Calculated properties

compound; symmetry; theory; remark; formation energy per atom [eV per atom]
Ni5Al; Cmmm; DFT-LDA; doubtful: it includes the strain energy of another functional's geometry; -0.30
Au2SnS3; Cc; DFT (PBEsol); -; -0.10
Nb6RuSn; Pm-3; r²SCAN+SOC; -; -0.21
V2MoAu; P4/mmm; RPA@r²SCAN; -; -0.06